Simulation summary

1. ordered Ge₂.₅Si₂.₅C (P1): HISS electronic DOS in a window of about ±0.4 eV centered on the Fermi energy 0.036 states/eV per atom
2. HfFeGe (P4/nmm), (1 0 0) face, slab thickness = 9.6 Å: r²SCAN net magnetic moment μ 0.72 μ_B/atom
3. ScWO₄ (Cmmm): r²SCAN electronic DOS in a window of about ±0.2 eV centered on the Fermi energy 0.274 states/eV per atom
4. MgRuGa, film, in (110) orientation,, thickness of about 14 Å, with substitution of the outermost Ga by Al: r²SCAN electronic DOS in a window of about ±0.2 eV centered on the Fermi energy 0.466 states/eV per atom
5. Mg₅AgSn₄ (P4/mmm): PET-OMAD-S (machine-learned potential) modulus of rigidity (Hill average) 11.78 GPa, VRH Young's modulus 32.74 GPa, C11 74.85 GPa, C12 31.64 GPa, C13 43.19 GPa, C33 62.13 GPa
6. ZrMoS₄ (P3̄m1), substitutional N on the S site (N_S) (site 4 of 4), 1/32 substitution: r2SCAN+rVV10 substitution energy 2.31 eV
7. Na₂LiTaS₄ (P4̄2m), substitutional Zr on the Ta site (Zr_Ta), 1/4 substitution: MACE-MPA-0 (machine-learned potential) substitution energy -0.36 eV
8. ScNi₂Ge₂ (I4/mmm): HSE06 calculated bandgap energy 0.00 eV
9. La₂Ir₃CuAl₄ (C222): OFR2 electronic DOS in a window of about ±0.4 eV centered on the Fermi energy 0.679 states/eV per atom
10. BaGa2Se4 (Cccm), P substituting for Se (site 1 of 2), 1 in 16: PBEsol+D3 net spin magnetisation per cell 1 Bohr magnetons, largest atomic spin magnetic moment 0.619 Bohr magnetons
11. holmium phosphate (I4₁/amd), (1 1 0) face, slab thickness = 9.8 Å: GGA-PBEsol average nearest-neighbor distance 1.670 Å, slab thickness between the outermost nuclei 9.110 Å, separation of the closest pair of atoms 1.537 Å
12. Y₄Ru₃Ni (I4/mmm), (1 0 0) face, slab thickness = 9.5 Å: HISS (remark: doubtful: it includes the strain energy of another functional's geometry) surface energy γ 1.69 J/m2